First-principles data

orthorhombic GdNbSiN4 [#33]
functional: r²SCAN+rVV10
remark: the magnetic order is undecided
magnetization M: 0.0 μ_B/atom

triclinic ScGaHfO5 [#2]
functional: r²SCAN+rVV10
magnetization M: 0.0 μ_B/atom

orthorhombic Fe2Mo2O9 [#36]
functional: r²SCAN+U
magnetization M: 0.0 μ_B/atom

monoclinic SnNbSe4 [#10]
functional: r²SCAN+rVV10
magnetization M: 0.0 μ_B/atom